Simulation summary

SrVNO2 in P4mm, on the lattice of SrNbNO2 by DFT-r2SCAN → ω_max(Γ) of the simulation cell 1033 1/cm
AuV in P21/m by PET-OMAD-S (machine-learned potential) (remark: without LO-TO splitting) → top zone-centre optical mode 281 1/cm
AlKSeTe in I212121 by mBEEF → atomic volume 33 Å^3/atom
InGaBP3 in P3m1, +1% biaxial strain in the (0001) plane, other dimensions held by MACE-MPA-0 (machine-learned potential) → strain-induced change in total energy 1.869 meV atom⁻¹, average of the two in-plane principal stresses (tension taken as positive) 1.524 GPa
GaLaSe2 in R-3m by DFT-r2SCAN → calculated bandgap 1.4 eV
ZrYB4 in Immm by SevenNet-0 (machine-learned potential) → Hill shear modulus 115.1 GPa, modulus of elasticity (Hill average) 288.2 GPa, VRH Poisson's ratio 0.252, polycrystalline longitudinal sound velocity 7.890 km s⁻¹, shear sound speed (polycrystalline) 4.542 km s⁻¹, Debye temperature ΘD from the average sound velocity 673.5 K
GaKSe2 in I-42d by DFT (LDA) → atomic volume 27 Å^3/atom
BaKI3 in Cmcm by DFT-r2SCAN → hole effective mass (harmonic mean over directions) 1.291 mₑ, ω_max(Γ) of the simulation cell 112.5 1/cm
PtMgSrGe2 in I-4m2 by BEEF-vdW → stiffness matrix element C33 123.4 GPa, stiffness matrix element C44 43.45 GPa, VRH Poisson's ratio 0.251, polycrystalline longitudinal sound velocity 4.049 km s⁻¹, shear sound speed (polycrystalline) 2.335 km s⁻¹, Debye temperature ΘD from the average sound velocity 278.4 K
TiHf2Se6 in P-3m1, on the lattice of Hf2TiS6 by r²SCAN+D3(BJ) → average DOS within approximately ±0.2 eV of the Fermi level 0.129 states/eV per atom
GaPt2Ag in I4/mmm, on the lattice of MgPt2Ga by DFT-HSE06 → average DOS within approximately ±0.2 eV of the Fermi level 0.204 states/eV per atom, average electron speed at the Fermi level 12.32 10⁵ m/s
BN in F-43m, +0.75% shear strain between [110] and [001] by sX-LDA → calculated bandgap 5.5 eV; vs lab value: unstrained BN (zincblende, F-43m): band gap 6.4 eV (300 K)